With r²SCAN, we obtain for TaO2F (tantalum dioxide fluoride) [Cc] an avg. Bader charge (Ta) of 3.12 e, an avg. Bader charge (O) of -1.18 e and an avg. Bader charge (F) of -0.77 e.
Calculations on Al2BeN4Si [I-42m] with r²SCAN yield an avg. Bader charge (Be) of 1.73 e, an avg. Bader charge (Al) of 2.48 e, an avg. Bader charge (Si) of 3.15 e and an avg. Bader charge (N) of -2.46 e.